Calculated properties

According to HSE06, a neutral H vacancy defect (12-fold site) in calcium magnesium hydride (Ca4Mg3H14) [#189] (63 atoms per supercell) has a calculated largest gap near EF of 2.562 eV, a calculated E_LUMO − E_HOMO of 1.328 eV, a net μ_spin per cell of 1 Bohr magnetons and a highest spin moment of any atom of 0.043 Bohr magnetons.
According to r2SCAN, the (010) surface plane of cesium vanadium chloride (CsVCl6) [#12] (6.9 Å thick film) has a γ_surf of 0.05 J/m².
According to HSE06+D3(BJ), SSe [#19] has a calculated largest gap near EF of 2.163 eV and a calculated E_LUMO − E_HOMO of 2.163 eV.
According to HSE06, P substituting for S (site 6 of 8) in Mg3Cd2Zn3S8 [Pm] (1 in 16) (remark: doubtful: a missing or small moment may come from starting with too little spin, or none) has a calculated largest gap near EF of 2.567 eV, a calculated E_LUMO − E_HOMO of 0.000 eV, a net μ_spin per cell of 0.000 Bohr magnetons and a highest spin moment of any atom of 0.000 Bohr magnetons.